Calculated properties

## amorphous oxide of Ga and Zn in the atomic ratio 2:1, O atom (bonded to 3 Ga at 1.84 to 1.93 Å) (the lower in coupling of 2 such), defect-free quenched configuration #5
r²SCAN with semicore states results
remark: such values missed their lab check; a learned potential made the glass
quadrupole coupling C_Q of ¹⁷O: 5.33 MHz

## amorphous InGaZnO_x (In/Ga/Zn molar ratio 2/3/1), O atom (bonded to 1 In and 2 Ga at 1.85 to 2.15 Å), defect-free quenched configuration #5
LAK on r²SCAN geometries results
remark: such values missed their lab check; a learned potential made the glass
quadrupole coupling C_Q of ¹⁷O: 5.27 MHz